Relaxed structures from a DFT study of these cases, among others:
- the reaction HBr(g) → HBr(surface, split or whole) on initially bare rutile TiO2(110), after adsorbing 0.9 HBr per nm²
- the reaction HBr(g) → HBr(surface, split or whole) on initially bare rutile TiO2(110), after adsorbing 1.7 HBr per nm²
- the removal of one surface atom as H2O(g) on initially bare rutile TiO2(110), after adsorbing 1.7 HBr per nm²
- the reaction HBr(g) → HBr(surface, split or whole) on initially bare rutile TiO2(110), after adsorbing 2.6 HBr per nm²
- the removal of one surface atom as H2O(g) on initially bare rutile TiO2(110), after adsorbing 2.6 HBr per nm²
- the reaction HBr(g) → HBr(surface, split or whole) on initially bare rutile TiO2(110), after adsorbing 3.5 HBr per nm²
- the removal of one surface atom as H2O(g) on initially bare rutile TiO2(110), after adsorbing 3.5 HBr per nm²
- the reaction HBr(g) → HBr(surface, split or whole) on initially bare rutile TiO2(110), after adsorbing 5.2 HBr per nm²

They can include metastable forms and reference structures, such as a clean host or a free molecule. Learned potentials proposed many of the starting structures, and made any amorphous part.

The surface at one coverage (Br6H18O78Ti36), relaxed in r2SCAN+rVV10 with the first 54 atoms held:
138
Lattice="10.9719 0 0 3.3121 10.4601 0 0 0 30" pbc="T T F"
H 0.693 0.504 2
H 3.074 2.247 2
H 5.455 3.991 2
H 7.835 5.734 2
H 10.216 7.477 2
H 12.597 9.221 2
H 6.201 1.511 2.433
O 2.484 1.582 2.391
O 4.865 3.325 2.391
H 8.581 3.255 2.433
H 10.962 4.998 2.433
O 7.245 5.068 2.391
H 2.371 6.741 2.433
O 9.626 6.812 2.391
H 4.751 8.485 2.433
O 12.007 8.555 2.391
H 7.132 10.228 2.433
O 3.415 10.299 2.391
O 6.676 0.872 3.001
O 9.057 2.615 3.001
O 11.438 4.358 3.001
O 2.846 6.102 3.001
O 5.227 7.845 3.001
O 7.608 9.588 3.001
Ti 0 0 4.27
Ti 5.486 0 4.27
O 9.032 0.152 4.27
O 4.321 1.591 4.27
Ti 2.381 1.743 4.27
Ti 7.867 1.743 4.27
O 11.413 1.895 4.27
O 6.701 3.335 4.27
Ti 4.761 3.487 4.27
Ti 10.247 3.487 4.27
O 2.821 3.639 4.27
O 9.082 5.078 4.27
Ti 1.656 5.23 4.27
Ti 7.142 5.23 4.27
O 5.202 5.382 4.27
O 11.463 6.821 4.27
Ti 4.037 6.973 4.27
Ti 9.523 6.973 4.27
O 7.583 7.125 4.27
O 2.871 8.565 4.27
Ti 6.417 8.717 4.27
Ti 11.903 8.717 4.27
O 9.963 8.869 4.27
O 5.252 10.308 4.27
O 6.676 0.872 5.538
O 9.057 2.615 5.538
O 11.438 4.358 5.538
O 2.846 6.102 5.538
O 5.227 7.845 5.538
O 7.608 9.588 5.538
O 2.401 1.74 6.293
O 4.783 3.47 6.293
O 7.162 5.218 6.281
O 9.549 6.959 6.289
O 11.918 8.711 6.289
O 3.333 10.452 6.281
O 8.625 0.714 7.533
Ti 1.243 0.885 7.521
O 4.762 1.013 7.54
O 11.009 2.465 7.535
Ti 9.072 2.603 7.537
O 7.135 2.747 7.548
O 2.411 4.2 7.528
Ti 5.937 4.324 7.522
O 9.519 4.498 7.545
O 4.797 5.942 7.513
Ti 2.866 6.088 7.527
Ti 8.341 6.091 7.488
O 11.893 6.239 7.539
O 7.185 7.69 7.515
O 3.3 7.983 7.528
O 9.563 9.433 7.527
Ti 7.616 9.581 7.527
Ti 13.124 9.578 7.489
O 5.687 9.731 7.525
Ti 6.694 0.859 7.588
Ti 3.588 2.605 7.604
Ti 11.447 4.35 7.588
Ti 5.242 7.833 7.571
Ti 10.731 7.836 7.552
O 10.969 0.019 8.796
O 2.407 1.725 8.83
O 4.766 3.495 8.831
O 7.175 5.201 8.796
O 9.529 6.989 8.823
O 11.928 8.691 8.824
O 9.076 2.602 9.508
O 2.876 6.073 9.491
O 5.246 7.832 9.471
O 7.615 9.591 9.491
O 6.683 0.845 9.562
O 11.468 4.36 9.562
Ti 1.729 5.244 10.67
Ti 7.177 5.224 10.69
O 2.911 8.578 10.747
Ti 3.31 10.445 10.69
Ti 8.76 10.424 10.67
O 9.018 0.113 10.79
O 4.353 1.589 10.824
O 11.46 1.912 10.798
O 6.689 3.297 10.794
O 2.824 3.619 10.828
O 9.132 5.095 10.785
O 5.24 5.379 10.763
O 11.459 6.797 10.804
Ti 9.531 6.976 10.759
O 7.579 7.091 10.751
Ti 11.928 8.693 10.759
O 10.003 8.872 10.807
O 5.25 10.29 10.759
Ti 2.392 1.725 10.878
Ti 7.953 1.79 10.856
Ti 10.196 3.419 10.855
Ti 4.784 3.484 10.876
Ti 4.138 6.99 10.853
Ti 6.351 8.679 10.852
O 9.074 2.605 12.002
O 2.875 6.154 12.038
O 5.244 7.835 12.004
O 7.614 9.515 12.038
O 10.885 0.107 12.715
O 7.268 5.098 12.714
H 2.438 6.707 12.733
H 8.051 8.962 12.732
Br 6.673 0.809 12.82
Br 11.474 4.401 12.82
H 0.703 0.433 13.214
H 6.478 4.771 13.213
H 7.785 5.784 13.21
H 13.678 9.883 13.211
Br 2.486 1.437 13.359
Br 4.694 3.772 13.359
Br 9.218 7.233 13.388
Br 12.243 8.436 13.388

The surface at one coverage (Br9H21O78Ti36), relaxed in r2SCAN+rVV10 with the first 54 atoms held:
144
Lattice="10.9719 0 0 3.3121 10.4601 0 0 0 30" pbc="T T F"
H 0.693 0.504 2
H 3.074 2.247 2
H 5.455 3.991 2
H 7.835 5.734 2
H 10.216 7.477 2
H 12.597 9.221 2
H 6.201 1.511 2.433
O 2.484 1.582 2.391
O 4.865 3.325 2.391
H 8.581 3.255 2.433
H 10.962 4.998 2.433
O 7.245 5.068 2.391
H 2.371 6.741 2.433
O 9.626 6.812 2.391
H 4.751 8.485 2.433
O 12.007 8.555 2.391
H 7.132 10.228 2.433
O 3.415 10.299 2.391
O 6.676 0.872 3.001
O 9.057 2.615 3.001
O 11.438 4.358 3.001
O 2.846 6.102 3.001
O 5.227 7.845 3.001
O 7.608 9.588 3.001
Ti 0 0 4.27
Ti 5.486 0 4.27
O 9.032 0.152 4.27
O 4.321 1.591 4.27
Ti 2.381 1.743 4.27
Ti 7.867 1.743 4.27
O 11.413 1.895 4.27
O 6.701 3.335 4.27
Ti 4.761 3.487 4.27
Ti 10.247 3.487 4.27
O 2.821 3.639 4.27
O 9.082 5.078 4.27
Ti 1.656 5.23 4.27
Ti 7.142 5.23 4.27
O 5.202 5.382 4.27
O 11.463 6.821 4.27
Ti 4.037 6.973 4.27
Ti 9.523 6.973 4.27
O 7.583 7.125 4.27
O 2.871 8.565 4.27
Ti 6.417 8.717 4.27
Ti 11.903 8.717 4.27
O 9.963 8.869 4.27
O 5.252 10.308 4.27
O 6.676 0.872 5.538
O 9.057 2.615 5.538
O 11.438 4.358 5.538
O 2.846 6.102 5.538
O 5.227 7.845 5.538
O 7.608 9.588 5.538
O 0.04 0.001 6.288
O 2.387 1.721 6.288
O 4.782 3.476 6.27
O 7.179 5.232 6.288
O 9.528 6.95 6.29
O 11.926 8.703 6.27
Ti 3.532 2.563 7.444
Ti 6.023 4.381 7.43
Ti 10.683 7.804 7.439
Ti 13.171 9.621 7.445
O 8.629 0.714 7.514
O 4.752 1.006 7.54
O 11.015 2.466 7.538
O 7.139 2.755 7.535
O 2.417 4.204 7.526
Ti 11.446 4.347 7.531
O 4.8 5.947 7.528
O 11.901 6.241 7.539
O 7.172 7.686 7.544
Ti 5.246 7.833 7.535
O 3.309 7.981 7.542
O 9.555 9.43 7.524
Ti 6.692 0.859 7.566
Ti 9.07 2.597 7.569
O 9.521 4.497 7.555
Ti 2.86 6.09 7.564
Ti 7.62 9.581 7.573
O 5.683 9.72 7.557
Ti 1.203 0.859 7.724
Ti 8.36 6.097 7.714
O 2.411 1.75 8.836
O 4.778 3.484 8.755
O 7.145 5.21 8.836
O 9.555 6.981 8.833
O 11.918 8.717 8.759
O 3.307 10.443 8.831
O 6.703 0.855 9.501
O 9.099 2.587 9.52
O 11.453 4.352 9.534
O 2.871 6.086 9.531
O 7.605 9.559 9.536
O 5.251 7.836 9.554
Ti 4.786 3.477 10.514
Ti 11.926 8.704 10.518
Ti 10.259 3.444 10.717
O 9.031 0.124 10.828
O 4.359 1.604 10.791
O 6.694 3.299 10.777
O 2.868 3.648 10.789
Ti 1.679 5.204 10.807
O 5.2 5.348 10.802
O 11.51 6.836 10.796
Ti 4.05 6.954 10.796
O 2.862 8.535 10.798
Ti 6.452 8.719 10.752
O 10.016 8.871 10.8
Ti 5.573 0.032 10.863
Ti 7.826 1.682 10.886
O 11.424 1.871 10.876
O 9.099 5.075 10.851
Ti 7.158 5.209 10.923
O 7.607 7.095 10.87
O 5.263 10.311 10.872
Ti 2.429 1.736 10.977
Ti 9.567 6.975 10.983
Ti 3.31 10.433 11.021
O 6.682 0.861 12.02
O 9.065 2.654 12.098
O 11.469 4.354 12.057
O 2.864 6.091 12.068
O 5.233 7.821 12.077
O 7.627 9.57 12.077
H 8.676 3.205 12.805
H 11.37 4.214 13.036
H 7.764 9.613 13.045
H 2.717 6.206 13.081
H 5.284 7.842 13.058
Br 2.627 1.91 13.363
Br 7 4.939 13.353
Br 9.745 7.136 13.37
Br 14.091 10.283 13.387
Br 2.433 6.316 15.027
Br 5.198 0.012 15.118
Br 10.842 3.883 15.132
H 11.916 4.947 15.179
Br 5.586 7.975 15.33
H 6.794 8.763 15.346
H 9.749 9.73 15.42
H 12.286 8 15.629
Br 11.681 9.182 16.301

The surface at one coverage (Br9H21O78Ti36), relaxed in r2SCAN+rVV10 with the first 54 atoms held:
144
Lattice="10.9719 0 0 3.3121 10.4601 0 0 0 30" pbc="T T F"
H 0.693 0.504 2
H 3.074 2.247 2
H 5.455 3.991 2
H 7.835 5.734 2
H 10.216 7.477 2
H 12.597 9.221 2
H 6.201 1.511 2.433
O 2.484 1.582 2.391
O 4.865 3.325 2.391
H 8.581 3.255 2.433
H 10.962 4.998 2.433
O 7.245 5.068 2.391
H 2.371 6.741 2.433
O 9.626 6.812 2.391
H 4.751 8.485 2.433
O 12.007 8.555 2.391
H 7.132 10.228 2.433
O 3.415 10.299 2.391
O 6.676 0.872 3.001
O 9.057 2.615 3.001
O 11.438 4.358 3.001
O 2.846 6.102 3.001
O 5.227 7.845 3.001
O 7.608 9.588 3.001
Ti 0 0 4.27
Ti 5.486 0 4.27
O 9.032 0.152 4.27
O 4.321 1.591 4.27
Ti 2.381 1.743 4.27
Ti 7.867 1.743 4.27
O 11.413 1.895 4.27
O 6.701 3.335 4.27
Ti 4.761 3.487 4.27
Ti 10.247 3.487 4.27
O 2.821 3.639 4.27
O 9.082 5.078 4.27
Ti 1.656 5.23 4.27
Ti 7.142 5.23 4.27
O 5.202 5.382 4.27
O 11.463 6.821 4.27
Ti 4.037 6.973 4.27
Ti 9.523 6.973 4.27
O 7.583 7.125 4.27
O 2.871 8.565 4.27
Ti 6.417 8.717 4.27
Ti 11.903 8.717 4.27
O 9.963 8.869 4.27
O 5.252 10.308 4.27
O 6.676 0.872 5.538
O 9.057 2.615 5.538
O 11.438 4.358 5.538
O 2.846 6.102 5.538
O 5.227 7.845 5.538
O 7.608 9.588 5.538
O 2.405 1.732 6.284
O 4.779 3.476 6.283
O 7.166 5.221 6.274
O 9.544 6.964 6.284
O 11.922 8.703 6.285
O 3.338 10.448 6.275
O 8.627 0.716 7.509
Ti 1.221 0.876 7.507
Ti 6.699 0.864 7.546
O 4.751 1 7.54
O 11.015 2.468 7.525
Ti 9.072 2.606 7.543
O 7.137 2.751 7.527
O 2.418 4.206 7.532
Ti 5.968 4.345 7.486
O 9.526 4.499 7.544
O 4.794 5.945 7.523
Ti 2.861 6.086 7.527
Ti 8.383 6.117 7.511
O 11.9 6.236 7.542
O 7.18 7.696 7.53
Ti 5.238 7.836 7.542
O 3.311 7.981 7.538
O 9.547 9.428 7.529
Ti 7.626 9.578 7.529
Ti 13.091 9.566 7.505
O 5.69 9.723 7.547
Ti 3.586 2.597 7.585
Ti 11.451 4.349 7.575
Ti 10.741 7.84 7.609
O 0.01 0.003 8.787
O 2.398 1.74 8.815
O 4.785 3.467 8.815
O 7.152 5.23 8.785
O 9.54 6.968 8.817
O 11.922 8.71 8.815
O 6.704 0.842 9.489
O 9.078 2.595 9.48
O 2.855 6.088 9.522
O 5.248 7.816 9.515
O 11.476 4.358 9.571
O 7.622 9.579 9.576
Ti 5.566 0.012 10.678
O 6.734 3.328 10.742
Ti 1.692 5.229 10.728
Ti 7.173 5.185 10.68
Ti 3.349 10.424 10.682
O 9.036 0.128 10.77
O 4.339 1.566 10.784
Ti 2.392 1.727 10.847
O 11.44 1.894 10.755
Ti 10.19 3.392 10.801
Ti 4.792 3.454 10.786
O 2.859 3.627 10.828
O 9.101 5.07 10.765
O 5.207 5.348 10.76
O 11.479 6.812 10.811
Ti 4.07 6.928 10.807
O 7.603 7.127 10.755
O 2.892 8.557 10.752
Ti 6.416 8.648 10.752
O 9.99 8.867 10.815
O 5.267 10.292 10.765
Ti 7.968 1.739 10.876
Ti 9.538 6.953 10.86
Ti 11.936 8.701 10.882
O 9.063 2.596 11.994
O 6.686 0.909 12.069
O 2.912 6.118 12.065
O 5.203 7.809 12.052
O 10.948 0.049 12.692
H 6.248 1.47 12.749
O 7.089 5.297 12.69
Br 11.474 4.367 12.783
Br 7.615 9.572 12.762
H 2.867 6.023 13.064
H 5.119 8.022 13.061
H 0.709 0.446 13.225
H 6.506 4.709 13.233
H 7.78 5.738 13.241
H 13.661 9.934 13.228
Br 2.318 1.687 13.339
Br 5.027 3.312 13.348
Br 9.462 6.905 13.334
Br 12.018 8.741 13.352
Br 4.949 8.501 14.961
Br 2.763 5.803 15.167
H 3.696 7.022 15.162
H 6.255 6.759 15.68
Br 6.999 5.576 16.081

The surface at one coverage (Br9H21O78Ti36), relaxed in r2SCAN+rVV10 with the first 54 atoms held:
144
Lattice="10.9719 0 0 3.3121 10.4601 0 0 0 30" pbc="T T F"
H 0.693 0.504 2
H 3.074 2.247 2
H 5.455 3.991 2
H 7.835 5.734 2
H 10.216 7.477 2
H 12.597 9.221 2
H 6.201 1.511 2.433
O 2.484 1.582 2.391
O 4.865 3.325 2.391
H 8.581 3.255 2.433
H 10.962 4.998 2.433
O 7.245 5.068 2.391
H 2.371 6.741 2.433
O 9.626 6.812 2.391
H 4.751 8.485 2.433
O 12.007 8.555 2.391
H 7.132 10.228 2.433
O 3.415 10.299 2.391
O 6.676 0.872 3.001
O 9.057 2.615 3.001
O 11.438 4.358 3.001
O 2.846 6.102 3.001
O 5.227 7.845 3.001
O 7.608 9.588 3.001
Ti 0 0 4.27
Ti 5.486 0 4.27
O 9.032 0.152 4.27
O 4.321 1.591 4.27
Ti 2.381 1.743 4.27
Ti 7.867 1.743 4.27
O 11.413 1.895 4.27
O 6.701 3.335 4.27
Ti 4.761 3.487 4.27
Ti 10.247 3.487 4.27
O 2.821 3.639 4.27
O 9.082 5.078 4.27
Ti 1.656 5.23 4.27
Ti 7.142 5.23 4.27
O 5.202 5.382 4.27
O 11.463 6.821 4.27
Ti 4.037 6.973 4.27
Ti 9.523 6.973 4.27
O 7.583 7.125 4.27
O 2.871 8.565 4.27
Ti 6.417 8.717 4.27
Ti 11.903 8.717 4.27
O 9.963 8.869 4.27
O 5.252 10.308 4.27
O 6.676 0.872 5.538
O 9.057 2.615 5.538
O 11.438 4.358 5.538
O 2.846 6.102 5.538
O 5.227 7.845 5.538
O 7.608 9.588 5.538
O 2.398 1.743 6.289
O 4.782 3.47 6.288
O 7.165 5.219 6.278
O 9.552 6.957 6.287
O 11.918 8.711 6.285
O 3.334 10.453 6.275
O 8.626 0.719 7.534
Ti 1.251 0.889 7.519
O 4.762 1.01 7.545
O 11.009 2.47 7.541
Ti 9.065 2.606 7.504
O 7.142 2.751 7.546
O 2.408 4.203 7.532
Ti 5.952 4.343 7.495
O 4.794 5.944 7.516
Ti 2.864 6.097 7.497
Ti 8.368 6.112 7.522
O 11.898 6.235 7.544
O 7.178 7.688 7.514
O 3.298 7.979 7.529
O 9.564 9.439 7.532
Ti 7.624 9.584 7.53
Ti 13.114 9.578 7.47
O 5.687 9.73 7.524
Ti 6.689 0.858 7.61
Ti 3.601 2.614 7.618
Ti 11.455 4.347 7.568
O 9.523 4.494 7.552
Ti 5.251 7.843 7.572
Ti 10.718 7.827 7.588
O 10.966 0.022 8.786
O 2.411 1.721 8.827
O 4.768 3.495 8.823
O 7.176 5.198 8.793
O 9.528 6.988 8.817
O 11.932 8.69 8.82
O 9.071 2.596 9.522
O 2.874 6.067 9.499
O 5.244 7.845 9.482
O 7.619 9.568 9.489
O 6.683 0.859 9.567
O 11.47 4.367 9.583
Ti 1.722 5.24 10.737
Ti 7.194 5.211 10.682
O 5.24 5.387 10.738
Ti 4.112 6.942 10.692
O 2.915 8.573 10.723
Ti 3.342 10.42 10.672
O 9.013 0.117 10.775
O 4.357 1.599 10.82
Ti 7.896 1.723 10.765
O 11.461 1.919 10.774
O 6.695 3.3 10.785
Ti 10.229 3.423 10.766
O 2.821 3.623 10.825
O 9.134 5.088 10.773
O 11.466 6.795 10.814
O 7.576 7.085 10.752
Ti 11.933 8.699 10.758
O 10.012 8.875 10.807
O 5.24 10.286 10.752
Ti 8.71 10.376 10.805
Ti 2.397 1.721 10.884
Ti 4.791 3.477 10.875
Ti 9.533 6.979 10.892
Ti 6.476 8.726 10.875
O 9.076 2.613 12.027
O 2.914 6.175 12.029
O 5.221 7.819 12.048
O 7.59 9.55 11.987
O 10.866 0.141 12.694
O 7.257 5.099 12.713
H 2.509 6.737 12.735
Br 6.72 0.841 12.821
Br 11.476 4.371 12.811
H 5.178 7.692 13.032
H 9.068 2.611 13.082
H 0.636 0.52 13.223
H 6.53 4.683 13.238
H 13.609 9.98 13.216
Br 2.479 1.439 13.347
Br 4.701 3.748 13.339
H 7.832 5.676 13.267
Br 9.301 7.166 13.33
Br 12.255 8.461 13.377
Br 9.105 2.53 14.976
Br 4.701 7.344 15.106
H 5.812 6.397 15.386
H 8.145 4.022 15.515
Br 7.458 5.301 16.162
